Simulation summary

At the HSEsol level, indium substituting for titanium (InTi) in SnTiS4 (space group P-3m1, no. 164) (1 in 4) shows a calculated HOMO-LUMO gap of 0.000 eV. According to DFT (r2SCAN), the (001) surface of TaW2 (space group Fmmm) (20.3 Å film) has an average DOS within approximately ±0.2 eV of the Fermi level of 0.519 states/eV per atom. At the DFT (PBEsol) level, the (11-20) facet of EuGe2-type CaSi2 (9.7 Å film) shows a work function φ of 3.99 eV. According to DFT (r2SCAN), indium substituting for aluminum (InAl) in GaAl2As3 (space group Cm, no. 8) (1 in 10) has a calculated width of the largest electronic gap close to EF of 1.786 eV and a calculated HOMO-LUMO gap of 1.786 eV. When Ag (Fm-3m) is measured, the mean surface energy is 1.14 J/m². At the SCC-DFTB (tight binding) level, the (001) facet of Ag (8.1 Å film) shows a surface formation energy of 1.19 J m⁻². At the DFT (PBEsol) level, the (11-20) facet of ordered Ge0.25Si0.75 (space group P3m1, no. 156) (5.8 Å film, hydrogen-capped) shows an electron affinity of 3.05 eV. At the DFT (PBE) level, HfNbAlC (space group P-3m1) shows an average DOS within approximately ±0.4 eV of the Fermi level of 0.351 states/eV per atom. At the PET-MAD-S 1.6 (machine-learned potential) level, Al4BAs4Sb (space group Cm, no. 8) shows a B0 of 71 GPa. Measurements on NiSi2 (Fm-3m) find a work function of 5.03 eV. According to DFT (PBE), the (111) facet of NiSi2 (space group Fm-3m, no. 225) (9.3 Å film) has a work function φ of 4.45 eV. According to r²SCAN+rVV10, VPt2Se6 (space group C2/m, no. 12) (remark: doubtful: the cell's symmetry or starting geometry may have kept it from a lower structure) has an average DOS within approximately ±0.2 eV of the Fermi level of 0.344 states/eV per atom, a spin polarization P close to the Fermi level of 45.83 % and a max. atomic spin moment ms of 1.697 μB. According to PBE+D3(BJ), an ultrathin sheet of TaMoSe4 (space group Cm, no. 8) (1 layer) has a work function φ of 5.36 eV. According to DFT (PBEsol), an ultrathin sheet of Ge4H has a valence band maximum below the vacuum level of 4.19 eV.